formula; symmetry; system; method; remark; result
Zn2Ga3AlO8; R-3m; (0001)-plane biaxial strain: +1.5%; r2SCAN meta-GGA; -; calculated band gap 3.4 eV
SrFe2Sb2; P-3m1; -; PBEsol+DMFT; -; "largest lasting moment of a d shell in the paramagnet 2.235 μB; largest instantaneous moment of a d shell 2.543 μB"
Ba2Bi2O5; P21/c; -; DFT-LDA; -; volume 18 Å³ per atom
SrScPt2Zn; F222; -; r2SCAN meta-GGA; -; "lattice constant a 5.959 Å; lattice constant b 5.967 Å; lattice constant c 11.93 Å; density 9.213 g/cm³; mean distance to the nearest neighbour 2.787 Å; mean distance from Sc to its 8 nearest neighbours 2.824 Å"
K3Na6AsP2; Immm; -; r2SCAN meta-GGA; -; "mean electronic relative permittivity 5.994; long-wavelength refractive index (mean over directions) 2.448"
Zr2As; P-62m; -; BEEF-vdW; -; energy of formation -0.9 eV per atom
Ga5As2Sb3; R3m; -; r2SCAN-L; -; volume 27 Å³ per atom
L12 Ni3Ge; -; (111)-plane biaxial strain: -3%; MS-PBEl; -; "mean Fermi velocity 1.674 10⁵ m/s; energy relative to the unstrained cell 28.01 meV/atom; mean in-plane stress, positive in tension -15.22 GPa"
TaPtAl; F-43m; -2.4% strain applied along the [110] axis; DFT-LDA; -; volume 18 Å³ per atom
Hf2RuRh; Fm-3m; -; SevenNet-l3i5 (machine-learned potential); without LO-TO splitting; top optical phonon 103 cm⁻¹
Sr2In2O2Te3; C2/m; constrained to the Sr2Bi2O2Te3 lattice; r2SCAN meta-GGA; without LO-TO splitting; top optical phonon 490 cm⁻¹
Hg4SSeTe2; I-42m; +2.4% [110] uniaxial strain, lateral dimensions fixed; BEEF-vdW; -; calculated band gap 0.0 eV